Computed values

- ZrPdGa2 (space group P4/mmm): r2SCAN wavelength of the reflectance dip 490 nm, R_min at the reflectivity dip 42 %
- ordered Rb1.5Na0.5CoCl4 (space group P-3m1): r2SCAN+U+rVV10 shifted to the HSE06 gap direct absorption onset at α = 1 μm⁻¹ 4.64 eV, theoretical energy difference ΔE (absorption onset minus band gap) 0.07 eV, direct absorption onset at α = 10 μm⁻¹ 4.98 eV, direct absorption coefficient at 589 nm 0.00 per μm, ideal solar cell efficiency for a 0.5 μm thick absorber with direct absorption only 0.0 %
- Cr8Rh (space group I4/mmm): r2SCAN E_f 0.0 eV/atom
- BaLa4Cr4TiO15 (space group C2/c): r2SCAN+U hole effective mass at 3° from the normal to the bc plane 4.1 mₑ, effective mass of holes at 3° to the c-axis 11 mₑ